1. trigonal Be4 Hg2 Se1 Te5 (P3m1, trigonal): PBEsol (remark: without LO-TO splitting) highest-frequency Γ mode without LO–TO splitting 530 1/cm
2. trigonal Co2 Pd3 Ru1 (P3m1, trigonal): r2SCAN net spin moment 0.85 μB/atom